Calculations on a C atom (bonded to 4 Si at 1.72 to 1.85 Å; 7.1 Å from the defect's centre; 1.8 Å into the 4H-SiC from the interface at the Si face (0001) of 4H-SiC) at interstitial H (charge -1; 5.3 Å into the amorphous SiO2 from the interface at the Si face (0001) of 4H-SiC) in a stack of nitrided SiO2 on the polar faces of 4H-SiC with hybrid DFT (HSE06) (remark: one small model of the interface; atoms move off their sites) yield an IAO-derived net atomic charge q(C) in the ground state of -1.12 e.